First-principles data

Calculations on gaseous PhCN⁻ (doublet, anion of: benzonitrile) with ωB97X-D3(BJ) yield a lowest Hirshfeld spin population on one C atom that bears no H of 0.06, a highest Hirshfeld spin population on one C atom that bears no H of 0.20, a lowest Hirshfeld spin population on one CH group of 0.02 and a highest Hirshfeld spin population on one CH group of 0.29.